Calculated properties

r2SCAN predicts that an O atom (bonded to 2 In, 1 Ga and 1 Zn; 2.63 Å from the defect) at an O vacancy holding one H (charge +1; as H on metal; the missing O was bonded to 2 In and 2 Zn; nearest metals In at 2.0 Å, Zn at 2.2 Å, In at 2.2 Å, Zn at 2.3 Å and Ga at 3.4 Å) in low-density non-crystalline InGaZnO4 (mass density 5.24 g/cm³) (remark: such values missed their lab check; a learned potential made the glass) has a ¹⁷O quadrupole coupling constant (C_Q) of 2.33 MHz and an asymmetry parameter η of the electric field gradient tensor of 0.59.